Simulation summary

SrAs2SeS3 [P1] by HSE06 (remark: doubtful: it includes the strain energy of another functional's geometry) → ΔE_mix vs. P1 SrAs2S4 and P1 SrAs2Se4 -4.583 meV atom⁻¹